DFT results

| formula | space group | functional | ρλ figure of merit along the worst transport axis [×10⁻¹⁶ Ω m²] |
|---|---|---|---|
| La₂Mg₄NiAg | No. 38 | r²SCAN | 35.7 |
| LaCu9Sn4 | I4/mcm | r²SCAN | 36.2 |